{"formula": "Zr2SbSe6", "sg": "C2/m", "xc": "r2SCAN+rVV10", "E_exf per unit area [meV/Å²]": 17.0, "exfoliation energy [meV per atom]": 72, "interlayer binding energy for an energetically more favourable stacking [meV/Å²]": 18.8, "density of states D(EF) of the free-standing layer [per eV per atom]": 0.22, "monolayer WF [eV]": 5.81}
{"formula": "AgGeSiP3", "sg": "Cm", "case": "vacant silicon site (VSi), growth conditions most conducive to defect formation", "xc": "r2SCAN with HSE06 band edges", "formation energy in the 0 charge state with the Fermi level at the valence band maximum [eV]": 0.64, "formation energy in the -1 charge state with the Fermi level at the valence band maximum [eV]": 0.68, "formation energy in the -2 charge state with the Fermi level at the valence band maximum [eV]": 0.86, "formation energy in the -3 charge state with the Fermi level at the valence band maximum [eV]": 1.70}
{"formula": "Cr2Te3 (chromium(III) telluride)", "sg": "P-31c", "case": "(10-10) surface, top layer a half layer of Cr2Te4, then Cr3Te4", "xc": "r2SCAN", "surface energy σ [J m-2]": 0.63}
{"formula": "clinoenstatite-type magnesium metagermanate", "case": "chlorine-on-oxygen substitution (ClO), 8f position, fractional coordinates 0.12, 0.26, 0.12, synthesis conditions most favouring the defect", "xc": "r2SCAN with HSE06 band edges", "formation energy with the Fermi level at midgap [eV]": 1.43}
{"formula": "WS2", "case": "Fe migration by the interstitial mechanism, bulk 2H, charge 0, unpaired electrons: 2", "xc": "HSE06", "remark": "this method missed its lab check", "diffusion barrier in the (0 0 1) plane [eV]": 0.50}
{"formula": "aktashite (Cu6Hg3As4S12)", "case": "lithium-on-mercury substitution (LiHg), growth conditions most conducive to defect formation", "xc": "r2SCAN with HSE06 band edges", "formation energy in the 0 charge state with the Fermi level at the valence band maximum [eV]": 0.14, "formation energy in the -1 charge state with the Fermi level at the valence band maximum [eV]": 0.18}
{"formula": "Mo2B3", "sg": "Cmcm", "case": "(110) surface, ending in Mo over Mo and B", "xc": "r2SCAN", "displacement of surface molybdenum atoms away from the middle of the slab [Å]": -0.33}
{"formula": "ordered zinc blende InGaAs2", "case": "interstitial tungsten diffusion, q=+2, unpaired electrons: 2", "xc": "r2SCAN", "remark": "The search reached its limit of time before it had tried every likely hop, so a lower path is likelier than usual; If the spin changes on the way, to 4 unpaired electrons, the barrier in HSE06 could be as low as 0.90 eV", "migration energy in the (0 0 1) plane [eV]": 1.10, "upper limit on E_mig for 3D diffusion [eV]": 1.44}